Simulation summary

HSE06 hybrid DFT predicts that Tc_Ge in tetragonal germania (charge 0, spin 3/2, about D2h symmetry, nucleus: Ge with 6 O at 1.86 to 1.91 Å, 3.46 Å from the atom with the most spin, mean of 4 alike) has a quadrupole coupling eQVzz/h of ⁷³Ge of 20.2 MHz, a field-gradient asymmetry η of 0.59, a net spin on the atom (in its Voronoi cell) of 0.003 electrons, a net s spin on the atom (in its PAW sphere) of 0.001 electrons, a net p spin on the atom (in its PAW sphere) of 0.002 electrons and a net d spin on the atom (in its PAW sphere) of 0.001 electrons.